Calculated properties

HSE06 hybrid DFT predicts that Cd(Ga) (site 1 of 4) in Ga6P2As3Sb in Pmm2, no. 25 (substituted fraction x = 1/12) has a theoretical largest E_g near the Fermi energy of 0.498 eV and a theoretical gap between the highest occupied and lowest unoccupied levels of 0.000 eV.
r2SCAN meta-GGA gives Mg3Sc4Al (110) in P4/mmm, no. 123 (4.9 Å thin film) an average nearest-neighbour interatomic distance of 2.967 Å, a geometric slab thickness excluding atomic radii of 3.652 Å and a shortest nearest-neighbor distance of 2.919 Å.
MACE-MPA-0 (machine-learned potential) predicts that Ba2Cu3Se2O2 in I4/mmm, no. 139 has a frequency of the lowest Γ-point optical mode (negative values denote imaginary frequencies) of -55.97 cm^-1.
r2SCAN meta-GGA predicts that neutral V(Na) in NaSrAs in F-43m, no. 216 (24-atom host supercell) has a theoretical largest E_g near the Fermi energy of 1.628 eV and a theoretical gap between the highest occupied and lowest unoccupied levels of 0.000 eV.
DFT (PBEsol) gives a neutral Mn vacancy (14-fold site) in Mn3Ga4 in R-3m (28-atom cell) an average nearest-neighbor outward relaxation at the defect site of -0.015 Å and a max. displacement of host atoms of 0.129 Å.
DFT (PBEsol) gives a neutral Sb-on-Sr antisite (site 1 of 2) in Sr8BiSb5 in I-4 (28-atom cell, from the pure elements) a formation energy of 1.78 eV.
DFT (PBEsol) gives MgY2 (001) in Cmcm, no. 63 (5.4 Å thin film) a vacuum work function of 3.29 eV.
HSE06 hybrid DFT predicts that Ti2Co3Ni4Al5 in P4mm, no. 99 has a DOS within ~0.4 eV of E_F of 0.394 states/eV per atom.